Task: estimate the PBE result for Ni5Pt3CoFe3 (Pmmm, No. 47) (applied [001]–[100] shear of +0.75%).
Answer: net magnetization 1.27 μB per atom

Q: What does r²SCAN give for nickel fluoride (P42/mnm, No. 136) (same cell size and shape as VF2)?
A: The net magnetization is 0.67 μB per atom.

Task: estimate the PBEsol result for antiperovskite MgCCo3 (Pm-3m, No. 221) (ferromagnetic configuration).
Answer: net magnetization 0.21 μB per atom

Q: What does PBE give for InCuCo2 (P3m1, No. 156) (same cell size and shape as Co2CuAl)?
A: The net magnetization is 0.75 μB per atom.

Q: What does PBE give for Mn6BP (C2, No. 5)?
A: The net magnetization is 0.00 μB per atom.

Q: What does PBE give for PdNi9Al2 (P4/mmm) (-1% biaxial strain in the (001) plane) (remark: doubtful)?
A: The net magnetization is 0.23 μB per atom.

Q: What does LDA give for CrAgSeTe (R3m, No. 160) (under 4 GPa)?
A: The net magnetization is 0.74 μB per atom.

Task: estimate the revPBE result for WVO4 (Cmmm).
Answer: net magnetization 0.37 μB per atom

Task: estimate the PBE result for CoFe7 (Cmmm, No. 65) (applied [010]–[001] shear of +1.2%).
Answer: net magnetization 2.29 μB per atom

Q: What does PBE give for vanadium monoxide (I-4m2, No. 119) (same cell size and shape as FeO)?
A: The net magnetization is 0.00 μB per atom.

Task: estimate the WC result for Li2CrTe2 (P-4m2).
Answer: net magnetization 0.80 μB per atom

Task: estimate the PBEsol result for a sheet of NiO8F2.
Answer: net magnetization 0.18 μB per atom

Task: estimate the PBE result for NiPd3FeMn3 (Imm2, No. 44) (+3% axial strain along [100] at fixed cross-section) (remark: not the ground state).
Answer: net magnetization 2.06 μB per atom

Task: estimate the LDA result for MnTi3 (Pm-3m, No. 221).
Answer: net magnetization 0.35 μB per atom

Task: estimate the PBEsol result for NbTiO4 (R-3m, No. 166).
Answer: net magnetization 0.16 μB per atom

Task: estimate the PBEsol result for Cr2ScCuSe6 (R3, No. 146) (same cell size and shape as CuAlCr2Se6).
Answer: net magnetization 0.45 μB per atom